Simulation summary

According to GGA-PBEsol, cubic LaAlO3 (Pm-3m) (uniaxial strain ε = -1.5% along [111]) has a strain energy of 3.080 meV per atom and a longitudinal stress in uniaxial tension (+) or compression (−) of -5.846 GPa.